Simulation summary

* ThTe3 (Cmcm): r²SCAN+rVV10 plasma frequency averaged over directions in the layer plane 5.96 eV
* monoclinic Y₃C₄Cl₂ (C2/m): r²SCAN+rVV10 plasma frequency averaged over directions in the layer plane 4.39 eV